Computed values

crystal, space group, theory, remark, top optical phonon [cm-1]
Ba3CaTe4, Cmmm, DFT-PBEsol, without LO-TO splitting, 155
MoPtTi2, Fm-3m, DFT-PBEsol, without LO-TO splitting, 268